Task: estimate the DFT (r2SCAN) result for SrAu<sub>2</sub>P (I-4m2, tetragonal).
Answer: near-Fermi-level density of states (DOS, window half-width ≈ 0.2 eV) 0.463 states/eV per atom, mean Fermi velocity ⟨v<sub>F</sub>⟩ 4.103 10⁵ m/s, shear modulus (VRH average) 20.74 GPa, E<sub>VRH</sub> 57.25 GPa, elastic stiffness c11 165.3 GPa and elastic stiffness c12 34.43 GPa

Task: estimate the DFT-PBEsol result for a (100)-oriented surface of LaPtGa<sub>2</sub> (Cmcm, orthorhombic) (d<sub>slab</sub> = 8.7 Å).
Answer: near-Fermi-level density of states (DOS, window half-width ≈ 0.2 eV) 0.687 states/eV per atom

Task: estimate the r2SCAN+SOC result for a (100)-oriented surface of Ta<sub>2</sub>AuAl (I4/mmm, tetragonal) (d<sub>slab</sub> = 3.9 Å).
Answer: near-Fermi-level density of states (DOS, window half-width ≈ 0.2 eV) 0.997 states/eV per atom

Q: What does DFT (r2SCAN) give for a (11-20)-oriented surface of La<sub>2</sub>PTe (R3m, rhombohedral) (d<sub>slab</sub> = 12.7 Å)?
A: The near-Fermi-level density of states (DOS, window half-width ≈ 0.2 eV) is 0.517 states/eV per atom.